Simulation summary

orthorhombic AlCdCrS4 [Imma]; r²SCAN+rVV10; bulk modulus: 92 GPa
monoclinic PtS4Sn [C2/m]; PET-MAD-S 1.6+D3(BJ) (machine-learned potential); bulk modulus: 45 GPa
monoclinic C4NbTa3 [C2/m]; PET-MAD-S 1.6 (machine-learned potential); bulk modulus: 248 GPa
Rh3Ni2 [C2/m]; MACE-MPA-0 (machine-learned potential); bulk modulus: 238 GPa
monoclinic CdMgO8Zn6 [Cm]; SevenNet-l3i5 (machine-learned potential); bulk modulus: 121 GPa
Cr3Si-type Mo3Pt; PET-OMat-S (machine-learned potential); bulk modulus: 247 GPa
monoclinic S4Se2Sn3 [Cm]; PET-OMat-S+D3(BJ) (machine-learned potential); bulk modulus: 37 GPa
rhombohedral AlGaIn2O6 [R3]; SevenNet-0 (machine-learned potential); bulk modulus: 156 GPa
rhombohedral MgO6Si2Zn [R3]; rigid-ion Morse (force field); bulk modulus: 194 GPa
cubic AsBiO6Rb2 [Fm-3m]; MACE-MPA-0 (machine-learned potential); bulk modulus: 60 GPa
tetragonal platinum dibismuthide [I4/mmm]; DFT-PBEsol; bulk modulus: 65 GPa
monoclinic Ge3N8Si2Sn [Pm]; DFT-PBEsol; bulk modulus: 144 GPa
orthorhombic N2OTi2 [Cmc21]; DFT-PBEsol; bulk modulus: 104 GPa
spinel ZnIn2O4 [Fd-3m]; DFT (LDA); bulk modulus: 165 GPa
tetragonal AlCdGaSe4 [I-4]; DFT-PBEsol; bulk modulus: 37 GPa
Cd2HgS2Te [P3m1]; DFT-PBEsol; bulk modulus: 52 GPa